Compound & Symmetry & System & Functional & Result \\
\hline
orthorhombic Al$_3$InN$_4$ & Amm2 & - & r²SCAN & cell volume per atom 12.1 A^3/atom \\
Ba3Sr & Cmcm & (001) surface, 3.4 Å film & r²SCAN+SOC & calculated bandgap 0.00 eV \\